Computed values

| formula | symmetry | theory | remark | Pt3Al–Pt3Mg mixing energy (I4/mcm endmembers as reference) [meV per atom] |
|---|---|---|---|---|
| Pt6MgAl | Fm-3m | EAM (force field) | doubtful | -9.418 |